Task: estimate the DFT (r2SCAN) result for CSiSn2 (Cm).
Answer: mean distance between the Sn site and its first-shell neighbors 2.523 Å

Q: What does DFT-PBEsol give for CGeSn4 (Cm)?
A: The mean distance between the Sn site and its first-shell neighbors is 2.624 Å.

Task: estimate the DFT-PBEsol result for CGe2Sn3 (Cm).
Answer: mean distance between the Sn site and its first-shell neighbors 2.427 Å

Q: What does DFT-PBE give for C2GeSn3 (Pm) (remark: doubtful: the result may have an error that comes from the set-up or the analysis)?
A: The mean distance between the Sn site and its first-shell neighbors is 2.298 Å.

Task: estimate the DFT (r2SCAN) result for O3SnTi (Amm2) (remark: doubtful).
Answer: mean distance between the Sn site and its first-shell neighbors 2.181 Å

Task: estimate the DFT-PBE result for GeO8Sn3 (I-42m) (at the lattice parameters of Zr3GeO8) (remark: doubtful: the result may have an error that comes from the set-up or the analysis).
Answer: mean distance between the Sn site and its first-shell neighbors 2.133 Å

Task: estimate the DFT-PBEsol result for Ag2Au3In2Sn3 (C2/m).
Answer: mean distance between the Sn site and its first-shell neighbors 3.224 Å

Q: What does DFT-PBE give for SnGeO3 (Cm)?
A: The mean distance between the Sn site and its first-shell neighbors is 2.481 Å.